formula & space group & theory & result \\
\hline
Ca$_{3}$Rh$_{2}$Zn$_{9}$ & Immm & r2SCAN & states at the Fermi level per eV per atom of its element (Ca 3d) 0.49; states at the Fermi level per eV per atom of its element (Rh 4d) 0.55; states at the Fermi level per eV per atom of its element (Zn 3d) 0.008 \\
RbSrMgBr5 & C2/c & r²SCAN+rVV10 & electron mass (at 5° from c) 0.40 m_e; electron mass (across that direction) 0.37 m_e \\
Mg2MnO6W & R3, No. 146 & r²SCAN+U & electrons per atom (filled shells, Mn 3d) 5.2; band centre from the valence band top (filled shells, Mn 3d) -2.26 eV; electrons per atom (filled shells, W 5d) 3.0; band centre from the valence band top (filled shells, W 5d) -5.61 eV; electrons per atom (filled shells, O 2p) 5.2; band centre from the valence band top (filled shells, O 2p) -3.65 eV \\
TiIrSn & F$\bar{4}$3m & r2SCAN & magnetic moment 0.32 μB/atom \\